Al atom dissolved interstitially in amorphous MgAl₂O₄, total charge 0, sample mean over the set of cells | PBEsol on r2SCAN geometries (remark: not checked against measurements; a learned potential made the glass; charge or spin leaves the guest in some cells) | effective migration barrier over 10 Å, measured from the lowest site: 1.84 eV
InGaZnO₄ with an amorphous structure, O atom (neighbours Ga at 1.87 Å (which has 4 O), Ga at 1.90 Å (4 O), In at 2.13 Å (5 O); 2.42 Å from the defect) at an O vacancy (charge +2; the missing O was bonded to 3 In and 1 Ga; nearest metals In at 2.2 Å, Ga at 2.4 Å, In at 2.4 Å, In at 2.6 Å and Ga at 3.4 Å) | LAK with a full core hole on r2SCAN geometries (remark: such values missed their lab check; a learned potential made the glass) | change in oxygen K-edge X-ray absorption onset energy from that of the same atom without the defect: 0.16 eV | E_centroid(with defect) − E_centroid(without defect) for the same atom's O K-edge absorption: -0.37 eV
amorphous SiO₂ surface bearing 4.1 OH groups per nm², RuO4 adsorbed on a full inhibitor layer of 2,2,6,6-tetramethyl-3,5-heptanedione (enol) (bound by Hthd + OH* → C11H19O2* + H2O; 1.4 per nm²), supercell area of 1.45 nm² | transition-state theory on optB88-vdW//r2SCAN+rVV10 (remark: not checked against measurements; one patch of a glass that a learned potential made; the reference layer relaxed to a lower form; the slab has a lower form; with estimated vibrations) | Arrhenius activation energy for molecular desorption (250 °C): 0.43 eV | log10 of the rate coefficient for molecular desorption in s⁻¹ at 150 °C: 10.3 | log10 of the rate coefficient for molecular desorption in s⁻¹ at 250 °C: 11.3 | log10 of the rate coefficient for molecular desorption in s⁻¹ at 350 °C: 11.9
Rh(acac)3 adsorbed on Rh(111) precovered with 0.6 acac per nm², 1.57 nm² cell, acac: acetylacetonate | optB88-vdW//rev-vdW-DF2 (remark: the same calculation in rev-vdW-DF2 missed its lab check on clean surfaces) | adsorption energy (negative values indicate binding): -2.65 eV | ΔE_ads relative to the clean surface (positive = weaker adsorption): -0.13 eV
gas-phase ion-pair formation e⁻ + GaMe(O2CH) → Ga(O2CH)⁺ + CH3⁻ + e⁻ | r2SCAN-D4//ωB97X-D3(BJ) (remark: not checked against measurements) | minimum energy thermochemically required for the reaction at 0 K: 10.39 eV
Al_In with added H near the a-HfO₂/a-In₃GaZn₂O₈ interface, a-In₃GaZn₂O₈ side of interface 1, d = 1.5 Å | HSE06 (remark: one site in one model; the passivant doesn't stay bonded at the defect; its depth differs with its charge; not checked against measurements) | binding energy Eb referenced to an isolated H atom, positive for a bound state, with the defect charge unchanged at +1: 4.81 eV | binding energy with respect to atomic H (positive = exothermic binding) at EF = EV + Eg/2 of amorphous In₃GaZn₂O₈: 4.31 eV | binding energy Eb referenced to an isolated H atom, positive for a bound state, for the Fermi level at the conduction band minimum of amorphous In₃GaZn₂O₈: 3.17 eV
C₂H₂* on Ru(101̄5) | r2SCAN+rVV10//rev-vdW-DF2 (remark: the same calculation in rev-vdW-DF2 missed its lab check on binding energies) | Gibbs free energy change on adsorption (harmonic) at 200 °C and 10 Pa: -2.47 eV | Gibbs free energy change on adsorption (harmonic) at 300 °C and 10 Pa: -2.22 eV | Gibbs free energy change on adsorption (harmonic) at 400 °C and 10 Pa: -1.97 eV
amorphous In-Ga-Zn oxide (In:Ga:Zn = 2:2:1), In atom (neighbours O at 2.05, 2.11, 2.20, 2.22, 2.31 and 2.31 Å; nearest metal Ga at 2.94 Å), defect-free, quenched sample 2 | r2SCAN ΔSCF (remark: not checked against measurements; a learned potential made the glass) | In 3d core-level binding energy shift relative to the In average in the defect-free film: -0.40 eV
α-Al₂O₃, C-on-Al substitution neighboring a N-on-O substitution, charge -2, C1 symmetry, local vibrational mode: the only one, mainly a stretch of C-N | r²SCAN (remark: its lab check passed, but had no case like this) | change in harmonic vibrational frequency on ¹⁵N labelling of the ¹⁴N atom of the defect: -29.7 1/cm | Δω_harm (¹²C→¹³C at defect C): -34.1 1/cm
unsupported (011) nanosheet comprising 8 cationic layers of orthorhombic Pca21-Hf₀.₅Zr₀.₅O₂, polarization along the c axis, alternating Hf/Zr layers, coverage of 3 HF per 37 Å² on each surface | one-shot HSE06 on r2SCAN+rVV10 orbitals and geometries (remark: this method missed its lab check; sensitive to the arrangement of H; the k-mesh can miss a band edge) | bulk-based ionization potential (IP) of the positive polar face: 7.61 eV | bulk-based ionization potential (IP) of the negative polar face: 9.20 eV
breaking of the Ge-O bond in a cluster model of GeO₂, GeCl(OH)₂-OGeH₃, on reaction with OH⁻ in the aqueous phase, 3 additional explicit water molecules, 1 M etchant, associative mechanism | B3LYP-D4/C-PCM (remark: this method missed its lab check) | Gibbs energy change at 25 °C on going from the structure at the foot of the ωB97M-V barrier to the one at its top: 49.7 kJ mol⁻¹
unsupported (101) nanosheet comprising 8 cationic layers of orthorhombic Pca21-HfO₂, [001] polar axis, 1×2 in-plane supercell, 1 extra O²⁻ on the positive surface and 1 missing from the negative surface per 73 Å² | r2SCAN+rVV10 (remark: not checked against measurements) | effective coordination number in cation layer 1, counted from the positively polarized surface: 4.9 | effective coordination number in cation layer 2, counted from the positively polarized surface: 6.2 | effective coordination number in cation layer 3, counted from the positively polarized surface: 6.8 | effective coordination number in cation layer 4, counted from the positively polarized surface: 6.8 | effective coordination number in cation layer 5, counted from the positively polarized surface: 6.8 | effective coordination number in cation layer 6, counted from the positively polarized surface: 6.8
pristine Ir(111), F atom (bonded to N; one of 3 alike) of intact adsorbed NF3, coverage 0.98 × 10¹⁴ cm⁻² | r2SCAN on r2SCAN+rVV10 geometries (remark: at best metastable, as a reacted form is lower) | F Bader charge (ground state): -0.28 e | q_Bader(F) with the core hole (hole charge included): 0.12 e | increase in the adsorbate's Bader electron population with the core hole (an overestimate of the charge transfer): 0.78
Cu in place of one Rh atom 0.8 Å below the Si-terminated MnP-type RhSi(011) surface, axes b < a < c | rev-vdW-DF2 | Cu z-coordinate relative to the top atoms of the clean slab (positive towards vacuum): -0.71 Å | displacement Δr of Cu from its nominal lattice site: 0.12 Å | Cu–Si nearest-neighbour distance: 2.37 Å | Cu–Rh nearest-neighbour distance: 2.74 Å | Cu Bader charge: -0.01 e | maximal displacement magnitude among host atoms: 0.16 Å
gas-phase dissociative electron attachment e⁻ + cyclohexanone → C6H9O⁻ (SMILES O=C1[CH]CCCC1) + H | PBE0-D3(BJ)//ωB97X-D3(BJ) (remark: not checked against measurements) | minimum energy thermochemically required for the reaction at 0 K: 2.29 eV
BHBr(ads) → BBr(ads) + H(ads) on the W(110) surface | r2SCAN+rVV10//rev-vdW-DF2 (remark: the same calculation in rev-vdW-DF2 missed its lab check) | activation energy from the adsorbed reactant: 0.29 eV
methylated silica glass (SiCOH) with equal numbers of methyl groups and Si atoms (simulation cell Si₂₂C₂₂O₃₃H₆₆), one CO2 molecule, at the minimum-energy site of one simulation cell, centre 1.25 Å from the closest atom of the guest-free glass, closest contact O···H = 2.53 Å | PBE0-D3(BJ) on r2SCAN+rVV10 geometries (remark: not checked against measurements; the glass is a bond-switching model) | solution energy E_sol (gas-phase reference, negative = bound): -0.34 eV
a-InGaZnO (In:Ga:Zn = 2:1:2), Zn atom (bonded to 4 O; 3.61 Å from the defect) at interstitial H (charge +1; as a hydroxyl; nearest metals Ga at 2.3 Å, Ga at 2.5 Å, Zn at 2.7 Å, Ga at 3.3 Å and In at 3.3 Å) | LAK on r2SCAN geometries (remark: such values missed their lab check; a learned potential made the glass; includes a lasting rearrangement of the glass) | C_Q (e²qQ/h) of ⁶⁷Zn: 17.9 MHz
polar orthorhombic ZrO₂ (space group Pca2_1) with 6.25% of the cations replaced by La and 6.25% by Ta, no applied stress, one SQS realization with cell contents Zr₂₈La₂Ta₂O₆₄ | r2SCAN+rVV10 | CN_eff(O): 3.3 | average bond length of O: 2.144 Å
WCl₂Br + Br⁺ + 2e⁻ channel in the electron ionization of gas-phase WCl₂Br₂ | CCSD(T)//ωB97X-D3(BJ) (remark: not checked against measurements) | minimum energy thermochemically required for the reaction at 0 K: 14.83 eV
a-InGaZnO (In:Ga:Zn = 1:4:1), Ga atom (bonded to 4 O; 2.55 Å from the defect) at interstitial H (charge -1; as a hydroxyl; nearest metals Ga at 2.4 Å, In at 2.4 Å, Ga at 2.6 Å, Ga at 2.7 Å and Ga at 3.3 Å) | r²SCAN (remark: such values missed their lab check; a learned potential made the glass; metals trap two of the electrons, and in HSE06 such forms are almost never as stable as charge +1; includes a lasting rearrangement of the glass) | nuclear quadrupole coupling constant C_Q of ⁷¹Ga: -20.7 MHz | asymmetry parameter η of the electric field gradient tensor: 0.61
otherwise hydrogen-covered silicon (001)-(2×1) surface, reaction SiH2Cl* → SiH* + HCl(g) (elimination from an adsorbed fragment; the group's Cl leaves with one of its own H atoms) at the two atoms of one dimer (Si-SiH2Cl and Si-H), surface supercell of 2.36 nm² | r2SCAN+rVV10 (remark: not checked against measurements) | overall reaction energy, products separated: 2.86 eV | reaction energy ΔE before by-product desorption, products adsorbed: 2.61 eV | ΔE_des of the gaseous product: 0.25 eV
an adlayer of CH3C on Si-terminated tetragonal MoSi2(112), 1.24 nm² cell | optB88-vdW//rev-vdW-DF2 (remark: not checked against measurements) | average formation energy per adsorbate with respect to CH₄ and H₂ gases, 0.8 adsorbates/nm²: 1.35 eV | average formation energy per adsorbate with respect to CH₄ and H₂ gases, 2.4 adsorbates/nm²: 1.30 eV | average formation energy per adsorbate with respect to CH₄ and H₂ gases, 9.7 adsorbates/nm²: 2.29 eV
Si(001) surface with a 2×1 surface unit cell and H termination, reaction SnCl4(g) + H* → SnCl3* + HCl(g) (exchange with a surface group; the two bonds swap partners) at a surface Ge atom next to Si, surface supercell of 2.36 nm² | transition-state theory on ωB97M-V//r2SCAN+rVV10 (remark: not checked against measurements; a lower path may exist) | lg(r/s⁻¹) per free surface site, gas → TS, 1 Torr, 400 °C: -6.5 | lg(r/s⁻¹) per free surface site, gas → TS, 1 Torr, 600 °C: -4.5 | lg(r/s⁻¹) per free surface site, gas → TS, 1 Torr, 800 °C: -3.1 | lg(r/s⁻¹) per free surface site, gas → TS, 1 Torr, 1000 °C: -2.2 | log₁₀ of the first-order rate constant for reaction from the adsorbed state, in s⁻¹, at 400 °C: 1.5 | log₁₀ of the first-order rate constant for reaction from the adsorbed state, in s⁻¹, at 600 °C: 4.1